{"formula": "OH-terminated wz-CoO(0001), 5.7 bridge-bonded OH per nm², a model for cobalt's native oxide", "case": "reaction RuCpEt(CO)2 → C9H9O2Ru* + H* (by C-H scission; RuCpEt(CO)2 = dicarbonyl(cyclopentadienyl)(ethyl)ruthenium), 1.40 nm² surface unit cell", "xc": "r2SCAN+rVV10", "remark": "not checked against measurements", "reaction energy (from the separated reactants to the adsorbed products) [eV]": -0.61}
{"formula": "amorphous SiO2 surface with 4.1 F atoms per nm²", "case": "MoOCl4 adsorbed, supercell area 1.45 nm², p_gas = 10 Pa", "xc": "transition-state theory on r2SCAN+rVV10", "remark": "not checked against measurements; one patch of a glass that a learned potential made; the slab has a lower form", "log10 of the equilibrium fractional coverage by the intact molecule, ignoring reactions (250 °C)": -7.2}
{"formula": "amorphous HfO2 surface bearing 6.7 OH groups per nm²", "case": "reaction O-[C4H12NSi]* + Hf(NMe2)4 → O-Hf(NMe2)3* + [C4H12NSi]NMe2 (Hf(NMe2)4 = tetrakis(dimethylamido)hafnium) at a full inhibitor layer of bis(dimethylamino)dimethylsilane (bound by SiMe2(NMe2)2 + H* → SiC4H12N* + C2H7N; 1.7 per nm²), supercell area 1.19 nm², p_gas = 10 Pa", "xc": "transition-state theory on optB88-vdW//r2SCAN+rVV10", "remark": "not checked against measurements; a higher saddle may lie on the way; an unconfirmed saddle; one patch of a glass that a learned potential made; other bonds change too; with estimated vibrations", "log10 of the net rate per site in s⁻¹, ignoring competing reactions (150 °C)": -14.6, "log10 of the net rate per site in s⁻¹, ignoring competing reactions (250 °C)": -13.2, "log10 of the net rate per site in s⁻¹, ignoring competing reactions (350 °C)": -12.2}
{"formula": "clean cobalt (0001) surface", "case": "bis(ethylcyclopentadienyl)ruthenium adsorbed on a full inhibitor layer of trimethoxy(propyl)silane (bound by Si(nPr)(OMe)3 → SiC6H15O3* + ½ H2; 1.4 per nm²), less one molecule per cell,, supercell area 1.47 nm², p_gas = 10 Pa", "xc": "transition-state theory on r2SCAN+rVV10", "remark": "not checked against measurements; with estimated vibrations", "log10 of the equilibrium fractional coverage by the intact molecule, ignoring reactions (250 °C)": -1.5}
{"formula": "clean copper (111) surface", "case": "reaction C2H5S2* → C2H4S + SH* at a full inhibitor layer of 1,2-ethanedithiol (bound by ethanedithiol → C2H5S2* + ½ H2; 6.1 per nm²), 1.48 nm² surface unit cell", "xc": "transition-state theory on rev-vdW-DF2//r2SCAN+rVV10", "remark": "r2SCAN+rVV10 missed its lab check on layers' densities and losses; its electronic state is in doubt; with estimated vibrations", "Arrhenius activation energy of the forward reaction (250 °C) [eV]": 1.77, "log10 of the rate constant of the forward reaction in s⁻¹ (250 °C)": -3.8, "log10 of the reverse rate constant in s⁻¹ (250 °C)": 5.1}
{"formula": "amorphous Al2O3 surface with 7.2 F atoms per nm²", "case": "reaction F* + HfCl4 → Cl* + HfFCl3, supercell area 1.11 nm², p_gas = 10 Pa", "xc": "transition-state theory on optB88-vdW//r2SCAN+rVV10", "remark": "r2SCAN+rVV10 missed its lab check on sticking probabilities; a higher saddle may lie on the way; a lower path may exist; includes a rearrangement of the surface; one patch of a glass that a learned potential made; other bonds change too; the product can fall back, so it assumes a further step that takes 1 s; the saddle may be that of another motion; the slab has a lower form", "log10 of the net rate per site in s⁻¹, ignoring competing reactions (150 °C)": 3.0, "log10 of the net rate per site in s⁻¹, ignoring competing reactions (350 °C)": 3.8, "log10 of the net rate per site in s⁻¹, ignoring competing reactions (450 °C)": 3.5}
{"formula": "bare Ru(0001)", "case": "tricarbonyl(trimethylenemethane)ruthenium adsorbed on a full inhibitor layer of 1,2-ethanedithiol (bound by ethanedithiol → C2H5S2* + ½ H2; 3.2 per nm²), less one molecule per cell,, 1.57 nm² cell, gas at 10 Pa", "xc": "transition-state theory on r2SCAN+rVV10", "remark": "not checked against measurements; the inhibitors move aside, over an unknown barrier; with estimated vibrations", "log10 of the equilibrium fractional coverage by the intact molecule, ignoring reactions (250 °C)": 0.0}
{"formula": "(0001)-oriented wurtzite ZnO with a hydroxyl-terminated surface carrying 5.6 bridged OH groups/nm²", "case": "HfCl4 adsorbed on a full inhibitor layer of butanethiol (bound by BuSH + OH* → C4H9S* + H2O; 5.5 per nm²), supercell area 1.44 nm², p_gas = 10 Pa", "xc": "transition-state theory on r2SCAN+rVV10", "remark": "not checked against measurements; the polar slab has an unscreened field; with estimated vibrations", "log10 of the equilibrium fractional coverage by the intact molecule, ignoring reactions (250 °C)": -10.2}
{"formula": "amorphous MoO3 with 4.1 OH per nm² (a model of molybdenum's native oxide)", "case": "reaction Ru(tmm)(CO)3 → Ru(tmm)(CO)2* + CO (Ru(tmm)(CO)3 = tricarbonyl(trimethylenemethane)ruthenium) at a full inhibitor layer of bis(dimethylamino)dimethylsilane (bound by SiMe2(NMe2)2 + H* → SiC4H12N* + C2H7N; 2.0 per nm²), less one molecule per cell,, 1.46 nm² cell, gas at 10 Pa", "xc": "transition-state theory on optB88-vdW//r2SCAN+rVV10", "remark": "not checked against measurements; an unconfirmed saddle; one patch of a glass that a learned potential made; with estimated vibrations", "log10 of the rate constant of the reaction from the adsorbed state in s⁻¹ (250 °C)": -3.7}
{"formula": "amorphous InGaZnO4 surface bearing 6.9 OH groups per nm²", "case": "reaction RuCp2 → Ru(C5H5)* + C5H5* (RuCp2 = bis(cyclopentadienyl)ruthenium), supercell area 1.16 nm², p_gas = 10 Pa", "xc": "transition-state theory on HSE06-D3(BJ)//r2SCAN+rVV10", "remark": "r2SCAN+rVV10 missed its lab check on sticking probabilities; one patch of a glass that a learned potential made; other bonds change too; the saddle may be that of another motion; the slab has a lower form; with estimated vibrations", "log10 of the rate constant of the reaction from the adsorbed state in s⁻¹ (250 °C)": -12.9}
{"formula": "amorphous Si3N4 with 4.3 NH2 and 4.3 NH per nm², carrying the product of CoCp(CO)2 → Co(C5H5)(CO)* + CO", "case": "reaction Co(C5H5)(CO)* + H2 → CoH(CO)* + CpH, 1.16 nm² surface unit cell", "xc": "ωB97M-V//r2SCAN+rVV10", "remark": "not checked against measurements; its edge-sharing tetrahedra may be unusually reactive; one patch of a glass that a learned potential made; the precursor's own reaction is doubtful; the reference surface relaxed to a lower form; the slab has a lower form", "reaction energy (from the separated reactants to the adsorbed products) [eV]": 0.89, "reaction energy (from the separated reactants to the separated products) [eV]": 1.25, "reaction energy (from the separated reactants to the separated products, with the surface annealed) [eV]": 1.21, "desorption energy of the gaseous product [eV]": 0.36}
{"formula": "model native oxide of W: a-WO3, 4.1 OH nm⁻²", "case": "reaction [C2H5O]* + MoCl5 → Cl* + [C2H5O]MoCl4 at a full inhibitor layer of ethanol (bound by EtOH + OH* → C2H5O* + H2O; 3.4 per nm²), less one molecule per cell,, 1.46 nm² surface unit cell", "xc": "optB88-vdW//r2SCAN+rVV10", "remark": "not checked against measurements; one patch of a glass that a learned potential made", "reaction energy (from the separated reactants to the adsorbed products) [eV]": -0.81, "reaction energy (from the separated reactants to the separated products) [eV]": 0.16}
{"formula": "TiN(111), with a full layer of O in the places of the next N, and H on one O in three, carrying the product of O-H* + Ru(EtCp)(NC4H4) → O-Ru(EtCp)* + pyrrole", "case": "reaction Ru(EtCp)* + H2 → RuH(EtCp)* + H* (with that H on an atom that held the fragment), 0.93 nm² surface unit cell", "xc": "optB88-vdW//r2SCAN+rVV10", "remark": "not checked against measurements; the precursor's own reaction is doubtful", "activation barrier (from the adsorbed state) [eV]": 0.68, "transition-state energy (relative to the separated reactants) [eV]": 0.54, "reaction energy (from the separated reactants to the adsorbed products) [eV]": 0.44}
{"formula": "amorphous TiO2 slab with a coverage of 4.1 OH nm⁻², holding the O-Ru(PhEt)(Et-chd·H)* complex from addition of Ru(PhEt)(Et-chd) to O-H*", "case": "reaction Ru(PhEt)(Et-chd·H)* + H2 → RuH(PhEt)(Et-chd·H)* + H* (with that H on an atom that held the fragment), supercell area 1.46 nm², p_gas = 10 Pa", "xc": "transition-state theory on r2SCAN+rVV10", "remark": "not checked against measurements; a lower path may exist; a product has no bond to the surface, and might desorb; one patch of a glass that a learned potential made; other bonds change too; the precursor's own reaction is doubtful; with estimated vibrations", "log10 of the reverse rate constant in s⁻¹ (250 °C)": 1.1}
{"formula": "clean platinum (111) surface", "case": "reaction [C4H9S]* + MoCl5 → Cl* + [C4H9S]MoCl4 at a full inhibitor layer of butanethiol (bound by BuSH → C4H9S* + ½ H2; 5.4 per nm²), supercell area 1.67 nm², p_gas = 10 Pa", "xc": "transition-state theory on rev-vdW-DF2//r2SCAN+rVV10", "remark": "not checked against measurements; a lower path may exist; each molecule is taken to wait as the bound ion; from a constrained structure, not a true saddle; its electronic state is in doubt; the top may be a constrained point on the way into the layer; with estimated vibrations", "log10 of the reverse rate constant in s⁻¹ (400 °C)": -2.5}
{"formula": "clean molybdenum (110) surface", "case": "reaction MoO2Cl2 → MoOCl2* + O* at a full inhibitor layer of octylphosphonic acid (bound by OctPO3H2 → PC8H18O3* + ½ H2; 5.9 per nm²), supercell area 1.54 nm², p_gas = 10 Pa", "xc": "transition-state theory on rev-vdW-DF2//r2SCAN+rVV10", "remark": "not checked against measurements; a structure isn't fully relaxed; from a constrained structure, not a true saddle; the inhibitors move aside, over an unknown barrier; with estimated vibrations", "Arrhenius activation energy of the reaction from the adsorbed state (400 °C) [eV]": 4.33, "log10 of the rate constant of the reaction from the adsorbed state in s⁻¹ (400 °C)": -20.9, "log10 of the reaction probability per collision (400 °C)": -34.5}
{"formula": "clean tungsten (110) surface", "case": "reaction [C4H9S]* + LaCp3 → C5H5* + [C4H9S]La(C5H5)2 (LaCp3 = tris(cyclopentadienyl)lanthanum) at a full inhibitor layer of butanethiol (bound by BuSH → C4H9S* + ½ H2; 6.1 per nm²), supercell area 1.48 nm², p_gas = 10 Pa", "xc": "transition-state theory on rev-vdW-DF2//r2SCAN+rVV10", "remark": "not checked against measurements; an inhibitor lifts off the surface, over an unknown barrier; from a constrained structure, not a true saddle; with estimated vibrations", "log10 of the rate constant of the reaction from the adsorbed state in s⁻¹ (250 °C)": -63.4}
{"formula": "bare tetragonal W2N(001) (β-Mo2N structure type)", "case": "bis(ethylcyclopentadienyl)ruthenium adsorbed, 1.46 nm² surface unit cell", "xc": "rev-vdW-DF2//r2SCAN+rVV10", "remark": "not checked against measurements; crowded by its periodic images; its electronic state is in doubt; the adsorbed molecule has a nearly broken bond; the slab has a lower form", "molecular adsorption energy (negative if bound) [eV]": -3.61}
{"formula": "H-passivated Ge(100)-2×1 with each dimer atom bonded to one H", "case": "reaction Ge-H* + B2H6 → Ge-B2H5* + H2, 1.28 nm² surface unit cell", "xc": "optB88-vdW//r2SCAN+rVV10", "remark": "r2SCAN+rVV10 missed its lab check on barriers; a higher saddle may lie on the way; other bonds change too; the saddle may be that of another motion", "activation barrier (from the adsorbed state) [eV]": 1.32, "transition-state energy (relative to the separated reactants) [eV]": 1.05}
{"formula": "bare β-Mo2N(001)", "case": "(dimethylamino)trimethylsilane adsorbed, supercell area 1.44 nm², p_gas = 10 Pa", "xc": "transition-state theory on r2SCAN+rVV10", "remark": "not checked against measurements; r2SCAN+rVV10's magnetism here may be an artefact; the slab has a lower form", "log10 of the equilibrium fractional coverage by the intact molecule, ignoring reactions (250 °C)": -0.5}
{"formula": "Ru(0001) surface covered by disordered RuO2 with 3.8 OH/nm² (Ru native-oxide model)", "case": "reaction O-H* + Ru(EtCp)2 → O-Ru(EtCp)* + EtCpH (Ru(EtCp)2 = bis(ethylcyclopentadienyl)ruthenium) at a full inhibitor layer of acetylacetone (enol) (bound by Hacac + OH* → C5H7O2* + H2O; 2.5 per nm²), less one molecule per cell,, 1.57 nm² surface unit cell", "xc": "r2SCAN+rVV10", "remark": "not checked against measurements; from a constrained structure, not a true saddle; one patch of a glass that a learned potential made", "transition-state energy (relative to the separated reactants) [eV]": 1.13, "activation barrier (from the adsorbed state) [eV]": 2.42, "shift of the transition-state energy by the inhibitor (inhibited less uninhibited surface, each at its best site) [eV]": 0.85}